Computed values

HfZr₃O₈ [Cmmm] by GGA-PBEsol -> energy of formation -3.55 eV per atom